DFT results

| crystal | symmetry | functional | result |
|---|---|---|---|
| Li2SeO4·H2O | P2_1, no. 4 | r²SCAN | single-axis rms displacement u_rms (H, 0 K) 0.158 Å |
| copper selenate | P-1, no. 2 | r²SCAN | single-axis rms displacement u_rms (Cu, 0 K) 0.045 Å; single-axis rms displacement u_rms (Se, 0 K) 0.038 Å; single-axis rms displacement u_rms (O, 0 K) 0.064 Å |
| FeIn2TeSe3 | P1 | r²SCAN+rVV10 | single-axis rms displacement u_rms (Fe, 0 K) 0.051 Å; single-axis rms displacement u_rms (In, 0 K) 0.043 Å; single-axis rms displacement u_rms (Te, 0 K) 0.042 Å; single-axis rms displacement u_rms (Se, 0 K) 0.047 Å |
| SbB3O6 | C2 | r²SCAN | single-axis rms displacement u_rms (Sb, 0 K) 0.035 Å; single-axis rms displacement u_rms (B, 0 K) 0.052 Å; single-axis rms displacement u_rms (O, 0 K) 0.058 Å |
| LaO4Sr | Cm, no. 8 | r²SCAN | single-axis rms displacement u_rms (Sr, 0 K) 0.041 Å; single-axis rms displacement u_rms (La, 0 K) 0.034 Å; single-axis rms displacement u_rms (O, 0 K) 0.068 Å |
| rubidium lithium molybdate | Cc, no. 9 | r²SCAN | single-axis rms displacement u_rms (Rb, 0 K) 0.056 Å; single-axis rms displacement u_rms (Li, 0 K) 0.082 Å; single-axis rms displacement u_rms (Mo, 0 K) 0.041 Å; single-axis rms displacement u_rms (O, 0 K) 0.073 Å |
| Hg2MgSSe2 | Cmc2_1, no. 36 | r²SCAN+rVV10 | single-axis rms displacement u_rms (Mg, 0 K) 0.062 Å; single-axis rms displacement u_rms (Hg, 0 K) 0.049 Å; single-axis rms displacement u_rms (Se, 0 K) 0.047 Å; single-axis rms displacement u_rms (S, 0 K) 0.055 Å |
| Ag2HgGeSeS3 | Cm | r²SCAN | single-axis rms displacement u_rms (Ag, 0 K) 0.060 Å; single-axis rms displacement u_rms (Hg, 0 K) 0.049 Å; single-axis rms displacement u_rms (Ge, 0 K) 0.043 Å; single-axis rms displacement u_rms (Se, 0 K) 0.048 Å; single-axis rms displacement u_rms (S, 0 K) 0.055 Å |